Calculated properties

| Formula | Space group | System | Method | Electron work function [eV] | expt. |
|---|---|---|---|---|---|
| TiMo | - | (010) film, about 9 Å thick ({110} on the underlying cubic axes), with Ta for the outermost Ti | r²SCAN | 4.88 | - |
| titanium monosilicide | - | (010)-cut slab, approximately 8 Å thick, with Zr on the outermost Ti sites | GGA-PBEsol | 3.38 | - |
| Cd3In | Immm | (010) surface, 11.1 Å film | GGA-PBEsol | 3.85 | - |
| LiNiP | P4/nmm | (100) surface, 7.5 Å film | GGA-PBE | 4.34 | - |
| BaAl4 | I4/mmm, no. 139 | (100) face, 11.3 Å thick layer | GGA-PBEsol | 3.53 | - |
| zirconium nitride bromide | - | C incorporated on the N sublattice in a sheet, substitution level 1/8 | GGA-PBE | 6.38 | - |
| hcp Sr | P63/mmc | (10-10) surface, 14.5 Å film | GGA-PBEsol | 2.58 | Sr (fcc, Fm-3m): work function 2.6 eV |
| IrO2 | P42/mnm | (110) surface, 6.4 Å film | GGA-PBE | 5.98 | - |
| ZrCuSi2 | P4/nmm, no. 129 | (100) face, 7.4 Å thick layer | RPBE | 4.21 | - |
| bcc gold | - | (110) face, 9.3 Å thick layer | AM05 | 5.24 | Au (fcc, Fm-3m): work function 5.2 eV (single crystal, (110) face) |
| PdNiSi | P-62m, no. 189 | (10-10) face, 5.3 Å thick layer | r²SCAN | 4.70 | - |
| Ti2ZnSi | Pmmm, no. 47 | (110) face, 4.5 Å thick layer | GGA-PBE | 4.50 | - |
| GaCCl | P-3m1, no. 164 | ultrathin sheet, layer count 1 | rev-vdW-DF2 | 6.11 | - |
| Re3Ir | I4/mmm, no. 139 | (100) face, 3.9 Å thick layer | GGA-PBE | 4.84 | - |
| Sn2Si3C2Ge3 | R3m, no. 160 | (11-20) face, 7.4 Å thick layer | LDA | 4.63 | - |
| Ba2N | R-3m | (11-20) surface, 8.1 Å film | GGA-PBEsol | 0.34 | - |